Computed values

We ran hybrid DFT (HSE06) on Hf2NbWC4 in C2/m and found that its density of states within about 0.2 eV of the Fermi energy is 0.267 states/eV per atom.
We ran r²SCAN-L on intermetallic Mo2W2Cr9 in R3m, rhombohedral and found that its density of states within about 0.4 eV of the Fermi energy is 1.151 states/eV per atom.
When intermetallic ScHfIrPd in F-43m, cubic is calculated with MS1, the density of states within about 0.4 eV of the Fermi energy is 0.604 states/eV per atom.
We ran DFT (r2SCAN) on a neutral selenium vacancy (VSe) (site 6 of 7) in W3TaSSe7 in Cm, monoclinic (24-atom supercell) (remark: doubtful: the cells may differ in a second way, such as a distortion that only some of them made, so their differences needn't come from the stated change) and found that its density of states within about 0.4 eV of the Fermi energy is 0.248 states/eV per atom.
When the lanthanum scandium aluminum oxide LaScAl2O6 in Imm2, orthorhombic is calculated with DFT-PBEsol, the computed minimum direct energy gap is 3.699 eV.
We ran DFT-PBEsol on a neutral Rh vacancy (site 1 of 4) in Y3Rh8Ga in Cm (36-atom cell, from the pure elements) and found that its defect formation enthalpy ΔHf is 1.39 eV.
When Zn2HgS2Se in P3m1, trigonal is calculated with Stillinger-Weber (force field), the K0 is 77 GPa.
When a neutral Ba vacancy (20-fold site) in Ba3Pt7Cu2 in R-3m (36-atom cell, from the pure elements) is calculated with PET-MAD-S 1.6 (machine-learned potential), the defect formation enthalpy ΔHf is 4.10 eV.
When scandium replacing iron (ScFe) in rhombohedral BFO in R3c, rhombohedral (1-in-8 replacement) is calculated with TASK, the computed widest DOS gap near the Fermi level EF is 2.477 eV and the computed energy separation between the highest filled and lowest empty states is 2.477 eV.
We ran DFT (r2SCAN) on a neutral tantalum vacancy (VTa) in tantalum niobium titanium carbide TaNb4TiC3 in Cm, monoclinic (36-atom supercell) and found that its density of states within about 0.4 eV of the Fermi energy is 0.487 states/eV per atom.
We ran HSEsol on a (100)-oriented surface of Rb3O4F in I4/mmm, tetragonal (4.0 Å slab) (remark: doubtful: it includes the strain energy of another functional's geometry) and found that its specific surface energy is 0.23 J/m².
When a 2D sheet of H4NI in P4/nmm, tetragonal (1L nanosheet) is calculated with BEEF-vdW, the VBM depth below vacuum is 6.84 eV.
We ran vdW-DF3-opt1 on a (001)-cut slab of cesium sodium zinc sulfide CsNaZnS2 (slab thickness of about 8 Å, indexed in the ordered cell, S atoms nearest the surface replaced with Te) and found that its computed minimum direct energy gap is 1.778 eV.
We ran DFT-PBEsol on a neutral gold vacancy (VAu) in intermetallic Ca2PdAu in P4/mmm, tetragonal (32-atom supercell) and found that its density of states within about 0.4 eV of the Fermi energy is 0.459 states/eV per atom.
When Y4AlZn5 in Amm2 is calculated with DFT (r2SCAN), the enthalpy of formation is -0.43 eV/atom.
When a neutral phosphorus vacancy (VP) (site 8 of 8) in indium gallium aluminum phosphide In3GaAl4P8 in P3m1, trigonal (48-atom supercell) is calculated with DFT-PBEsol, the M_tot per cell is 0.956 μB and the highest spin moment of any atom is 0.081 μB.
When the strontium lanthanum copper telluride SrLaCuTe3 in P21/m, monoclinic is calculated with r²SCAN+D3(BJ)-ATM (remark: doubtful), the directionally averaged hole effective mass (harmonic mean) is 0.754 mₑ.
We ran DFT (r2SCAN) on a (110)-oriented surface of rubidium cobalt oxide Rb2CoO3 in Cmce, orthorhombic (7.8 Å slab) (remark: not the ground state; doubtful: the cells may be in different spin or electronic states, so their differences needn't come from the stated change) and found that its electron affinity χ is 3.00 eV.
When a neutral sulfur vacancy (VS) (3-fold site) in zirconium sulfide Zr5S8 in R-3m, rhombohedral (26-atom cell, Zr-rich growth conditions) is calculated with PET-OMat-S (machine-learned potential), the defect formation enthalpy ΔHf is 0.67 eV.
When a (100)-oriented surface of praseodymium palladium silicide PrPd2Si2 in I4/mmm, tetragonal (4.1 Å slab) is calculated with SevenNet-l3i5 (machine-learned potential) (remark: not the ground state), the specific surface energy is 1.10 J/m².
When a (001)-oriented surface of nickel zinc oxide Ni4ZnO5 in Immm, orthorhombic (14.6 Å slab) is calculated with hybrid DFT (HSE06) (remark: not the ground state; doubtful: it includes the strain energy of another functional's geometry), the specific surface energy is 1.92 J/m².
When sodium replacing rubidium (NaRb) in rubidium tin bromide RbSn2Br5 in Fmmm, orthorhombic (1-in-4 replacement) is calculated with PET-OMat-S (machine-learned potential), the substitution energy is 0.92 eV.
We ran PBEsol+SOC on a (110)-oriented surface of intermetallic RhCo in P4/mmm, tetragonal (9.2 Å slab) and found that its density of states within about 0.2 eV of the Fermi energy is 1.832 states/eV per atom, its highest spin moment of any atom is 1.925 μB and its maximum absolute m_orb over all atomic sites is 0.137 μB.
We ran PET-OMat-S (machine-learned potential) on a neutral Ge-on-Sn antisite (next to 3 Ge and 1 Sn) in Sn2Ge5 in P-1 (28-atom cell, Sn-rich) and found that its defect formation enthalpy ΔHf is -0.11 eV.